First-principles data

Crystal	System	Method	Remark	Shortest Ni_ads–O_surf bond distance [Å]
NiCp2 adsorbed on Ru(0001), with a quarter layer of O in hcp hollows (2×2)	coverage 0.99 per nm², intact	rev-vdW-DF2	partly dissociated, with a bond stretched by over 18%	1.91